DFT results

rhombohedral ZnLuPO (R3̄m)
functional: strained cells' levels (r²SCAN, without spin-orbit coupling)
holes' deformation potential: 3.9 eV

tetragonal SnBe₂SiP₄ (I4̄)
functional: r²SCAN+rVV10
density: 3.31 g/cm³
energy above competing phases: 15 meV/atom
cohesive energy: 4.14 eV/atom